Calculated properties

compound, system, functional, remark, O K-edge XAS peak cross-section (1st of 2 peaks) [Mb], maximum cross-section σ_max of O K-edge absorption peak 2 of 2 [Mb]
low-density amorphous InGaZnO4 (4.75 g/cm³), "O atom (neighbours Ga at 1.82 Å (which has 4 O), Zn at 1.86 Å (3 O), Zn at 1.88 Å (3 O); 3.32 Å from the defect) at an O vacancy (charge 0; the missing O was bonded to 1 In, 1 Ga and 1 Zn; nearest metals In at 1.7 Å, Ga at 1.7 Å, Zn at 2.4 Å, Ga at 3.0 Å and Zn at 3.7 Å), 1 eV broadening applied, energy calibrant: measured ZnO peak", LAK with a full core hole on r2SCAN geometries, not checked against measurements; a learned potential made the glass, 1.04, 0.41